Al23Ge6RuO48 [Pm] | DFT-r2SCAN (remark: the magnetic order is undecided) | magnetic moment per atom 0.06 μB/atom
tin oxide Sn<sub>5</sub>O<sub>6</sub> [No. 14] | DFT-r2SCAN | magnetic moment per atom 0.00 μB/atom
calcium osmium oxide Ca<sub>15</sub>OsO<sub>16</sub> [No. 229] | DFT-r2SCAN | magnetic moment per atom 0.00 μB/atom
manganese hafnium oxide MnHfO<sub>3</sub> [No. 161] | r²SCANh | magnetic moment per atom 0.00 μB/atom
NiPt8 [I4/mmm] | DFT-r2SCAN | magnetic moment per atom 0.32 μB/atom
magnesium niobium oxide Mg<sub>7</sub>Nb<sub>18</sub>O<sub>36</sub> [No. 6] | DFT-PBEsol | magnetic moment per atom 0.00 μB/atom
intermetallic TiFePt<sub>2</sub> [No. 139] | DFT-r2SCAN | magnetic moment per atom 0.67 μB/atom
Bi<sub>4</sub>Ta<sub>32</sub>Hf<sub>2</sub>NaCs [No. 123] | r²SCAN+rVV10 | magnetic moment per atom 0.00 μB/atom
Ti3Co2Au2 [I4/mmm] | DFT-r2SCAN (remark: the magnetic order is undecided) | magnetic moment per atom 0.42 μB/atom
GeSiSb<sub>2</sub>As<sub>2</sub> [No. 156] | DFT-r2SCAN | magnetic moment per atom 0.00 μB/atom
Zr5ZnSn3 [Cmcm] | DFT-r2SCAN | magnetic moment per atom 0.00 μB/atom
lead copper oxide PbCu<sub>2</sub>O<sub>4</sub> [No. 88] | DFT-r2SCAN | magnetic moment per atom 0.00 μB/atom
HgCu<sub>2</sub>SiO<sub>4</sub> [No. 31] | DFT-HSE06 | magnetic moment per atom 0.00 μB/atom
MoSr<sub>24</sub>Si<sub>7</sub>O<sub>7</sub>N [No. 1] | r²SCAN+rVV10 | magnetic moment per atom 0.07 μB/atom
CsBiMoO6 [Pnma] | r²SCAN+U | magnetic moment per atom 0.00 μB/atom
Sr<sub>3</sub>Li<sub>4</sub>Si<sub>2</sub>N<sub>6</sub> [No. 8] | DFT-r2SCAN | magnetic moment per atom 0.00 μB/atom